DFT results

InAlS3 (space group Cc), P on S's site; r2SCAN, against HSE06's band edges; energy of the defect's acceptor level (E_VBM = 0): 0.86 eV; trap depth of the deepest defect level, relative to the nearest band edge: 0.86 eV
In6O12W (space group No. 148), H_i; r2SCAN, against HSE06's band edges; energy of the defect's acceptor level (E_VBM = 0): 3.70 eV
TlAsSe2 (space group P1), Tl vacancy; r2SCAN, against HSE06's band edges; energy of the defect's acceptor level (E_VBM = 0): 0.46 eV; trap depth of the deepest defect level, relative to the nearest band edge: 0.46 eV
BaI5In3 (space group No. 63), H_i; r2SCAN+rVV10, against HSE06's band edges; energy of the defect's acceptor level (E_VBM = 0): 0.66 eV; trap depth of the deepest defect level, relative to the nearest band edge: 0.66 eV